First-principles data

With DFT-LDA, we obtain for Cr2Se3 (R-3, #148) (+2.25% uniaxial strain along [0001], other dimensions held) a calculated band gap of 0.00 eV.